When InN:O (P6₃mc) with [O] = 4.5×10²⁰ cm⁻³ (1.39% of N sites) (periodic dopants in charge state q = 0, undoped lattice parameters from r2SCAN, w/o SOC) is calculated with TASK on r2SCAN geometries (remark: not checked against measurements), the rigid-band Fermi level above the CBM of the pristine host at the same electron density is 1.173 eV and the g(E_F) of the undoped host in the rigid-band model at equal electron concentration is 9.7e+20 per eV per cm³.

We ran r²SCAN on chlorine-doped rutile GeO2 (P42/mnm), 3.12% O-site substitution, 2.2×10²¹ cm⁻³ (periodic dopants in charge state q = 0, undoped lattice parameters from r2SCAN, w/o SOC) (remark: not checked against measurements) and found that its rigid-band Fermi level above the CBM of the pristine host at the same electron density is 1.567 eV and its g(E_F) of the undoped host in the rigid-band model at equal electron concentration is 3e+21 per eV per cm³.

We ran TASK on r2SCAN geometries on AlAs:Si (F-43m, N_Si = 3.4×10²⁰ cm⁻³, 1.56% of Al sites) (periodic dopants in charge state q = 0, undoped lattice parameters from r2SCAN, w/o SOC) (remark: not checked against measurements) and found that its Fermi level position with respect to the conduction band edge (E_F − E_c) is 0.206 eV.

We ran LAK on r2SCAN geometries on wurtzite CdSe (P63mc) with In on 1.39% of the Cd sites (2.4×10²⁰ cm⁻³) (periodic array of neutral dopants, at the undoped r2SCAN+rVV10 lattice, no spin-orbit coupling) (remark: not checked against measurements) and found that its ε_F − ε_c for the undoped host with a jellium background at matched electron concentration is 0.740 eV.

When antimony-doped rutile GeO2 (P42/mnm), 4.17% Ge-site substitution, 1.5×10²¹ cm⁻³ (periodic dopants in charge state q = 0, undoped lattice parameters from r2SCAN, w/o SOC) is calculated with LAK on r2SCAN geometries (remark: not checked against measurements; the Fermi level is uncertain), the Fermi level position with respect to the conduction band edge (E_F − E_c) is 1.243 eV.

When ZnO:Ta (P6₃mc) with [Ta] = 5.9×10²⁰ cm⁻³ (1.39% of Zn sites) (non-SOC calculation, ordered array of charge-neutral dopants, undoped r2SCAN cell parameters, dopant point group 3m) is calculated with TASK on r2SCAN geometries (remark: not checked against measurements; another form is close in energy, and other methods may prefer it), the Fermi level position with respect to the conduction band edge (E_F − E_c) is 0.533 eV.

We ran TASK on r2SCAN geometries on rhombohedral InGaZnO4 (R3m) with Lu substituting for 11.1% of the Zn (1.4×10²¹ dopants per cm³) (ordered uncharged dopants in a crystal with separate gallium and zinc layers, r2SCAN-optimized lattice of the undoped material, spin-orbit effects ignored) (remark: not checked against measurements) and found that its ε_F − ε_c for the undoped host with a jellium background at matched electron concentration is 1.262 eV.

When InAlP2 (P-4m2) with Sn on 12.5% of the In sites (1.4×10²¹ cm⁻³) (ordered alloy, periodic array of neutral dopants, at the undoped r2SCAN lattice, no spin-orbit coupling) is calculated with HSE06 on r2SCAN geometries (remark: not checked against measurements; the sampled k-points may miss some valleys), the ε_F − ε_c for the undoped host with a jellium background at matched electron concentration is 0.437 eV.

We ran HSE06 on r2SCAN geometries on Zn2SnO4 (P4122):Ti_Zn 6.25%, 1.5×10²¹ cm⁻³ (neutral dopants periodically arranged on sites of symmetry 2 with 6-fold oxygen coordination, undoped lattice constants from r2SCAN, SOC omitted) (remark: not checked against measurements; the Fermi level is uncertain) and found that its Fermi level position with respect to the conduction band edge (E_F − E_c) is 1.388 eV.

We ran LAK on r2SCAN geometries on InN:Te (P6₃mc) with [Te] = 8.9×10²⁰ cm⁻³ (2.78% of N sites) (periodic dopants in charge state q = 0, undoped lattice parameters from r2SCAN, w/o SOC) (remark: not checked against measurements) and found that its rigid-band Fermi level above the CBM of the pristine host at the same electron density is 1.516 eV and its g(E_F) of the undoped host in the rigid-band model at equal electron concentration is 1.6e+21 per eV per cm³.

We ran LAK on r2SCAN geometries on Si3Ge:Sb (P-4m2, [Sb] = 1.9×10²⁰ cm⁻³, 1.56% of Ge sites) (chemically ordered alloy, periodic neutral impurities, r2SCAN lattice of the undoped host, spin-orbit coupling neglected) (remark: not checked against measurements) and found that its rigid-band Fermi level above the CBM of the pristine host at the same electron density is 0.202 eV and its g(E_F) of the undoped host in the rigid-band model at equal electron concentration is 2.4e+21 per eV per cm³.

When P4̅m2 InAlP2 with Se at 6.8×10²⁰ cm⁻³ on 3.12% of P sites (chemically ordered alloy, periodic neutral impurities, r2SCAN lattice of the undoped host, spin-orbit coupling neglected) is calculated with TASK on r2SCAN geometries (remark: not checked against measurements; the sampled k-points may miss some valleys), the ε_F − ε_c for the undoped host with a jellium background at matched electron concentration is 0.170 eV.

We ran r²SCAN on BP:Ge (F-43m, N_Ge = 6.7×10²⁰ cm⁻³, 1.56% of B sites) (periodic dopants in charge state q = 0, undoped lattice parameters from r2SCAN, w/o SOC) (remark: not checked against measurements) and found that its Fermi level position with respect to the conduction band edge (E_F − E_c) is 0.176 eV.

We ran LAK on r2SCAN geometries on crystalline ZnSe (F-43m) containing 6.25 Cl_Se impurities per hundred Se sites (1.4×10²¹ cm⁻³) (periodic dopants in charge state q = 0, undoped lattice parameters from r2SCAN, w/o SOC) (remark: not checked against measurements; the sampled k-points may miss some valleys) and found that its ε_F − ε_c for the undoped host with a jellium background at matched electron concentration is 1.235 eV.

We ran r²SCAN on Zn2SnO4 (P4122):Sb_Zn 6.25%, 1.5×10²¹ cm⁻³ (neutral dopants periodically arranged on sites of symmetry 2 with 4-fold oxygen coordination, undoped lattice constants from r2SCAN, SOC omitted) (remark: not checked against measurements; the Fermi level is uncertain) and found that its Fermi level position with respect to the conduction band edge (E_F − E_c) is 0.846 eV.

We ran TASK on r2SCAN geometries on AlAs:Te (F-43m, N_Te = 3.4×10²⁰ cm⁻³, 1.56% of As sites) (periodic dopants in charge state q = 0, undoped lattice parameters from r2SCAN, w/o SOC) (remark: not checked against measurements) and found that its ε_F − ε_c for the undoped host with a jellium background at matched electron concentration is 0.233 eV.

We ran HSE06 on r2SCAN geometries on In2O3 (Ia-3) at a substitutional I doping level of 1.9×10²¹/cm³ (4.17% of O positions) (periodic dopants in charge state q = 0, undoped lattice parameters from r2SCAN, w/o SOC) (remark: not checked against measurements) and found that its Fermi level position with respect to the conduction band edge (E_F − E_c) is 1.747 eV.

When Cl-doped 2H-MoSe2 (P63/mmc) with 1.56% of Se sites substituted (5.0×10²⁰ cm⁻³) (bulk, supercell with neutral dopants, fixed undoped r2SCAN+rVV10 lattice, Wyckoff site symmetry 3m, spin-orbit coupling omitted) is calculated with r2SCAN on r2SCAN+rVV10 geometries (remark: not checked against measurements; another form is close in energy, and other methods may prefer it; the sampled k-points may miss some valleys), the ε_F − ε_c for the undoped host with a jellium background at matched electron concentration is 0.110 eV.

We ran LAK on r2SCAN geometries on In_Zn-doped MgZnO2 (Pmc2_1, 3.12% of Zn sites, 6.6×10^20 cm^-3) (chemically ordered alloy, periodic neutral impurities, r2SCAN lattice of the undoped host, spin-orbit coupling neglected) (remark: not checked against measurements) and found that its Fermi level position with respect to the conduction band edge (E_F − E_c) is 0.683 eV.

When GaAlAs2:Se (P-4m2, 6.25% of As sites, [Se] = 1.4×10²¹ cm⁻³) (chemically ordered alloy, periodic neutral impurities, r2SCAN lattice of the undoped host, spin-orbit coupling neglected) is calculated with TASK on r2SCAN geometries (remark: not checked against measurements; the sampled k-points may miss some valleys), the Fermi level position with respect to the conduction band edge (E_F − E_c) is 0.568 eV.